- FeCsF4 (P4/mmm, #123): r²SCANh formation energy -2.94 eV atom⁻¹
- RaCd2As2 (P63/mmc): HSE formation energy -0.68 eV atom⁻¹
- Ruddlesden-Popper Zr2Ba3S7 (I4/mmm, #139): r²SCAN+rVV10 formation energy -2.21 eV atom⁻¹
- LaSr2N2Cl (P-3m1, #164): HSE formation energy -1.43 eV atom⁻¹